Computed values

- F at an O vacancy near the interface of SiO2 with relaxed Si0.5Ge0.5(001), 0.0 Å into the amorphous SiO2 from interface 1: HISS (remark: one site in one model; shallow levels aren't counted; its depth differs with its charge) stable charge state q at EF = EV (Si0.5Ge0.5) 1 e, stable charge state at the CBM of Si0.5Ge0.5 -1 e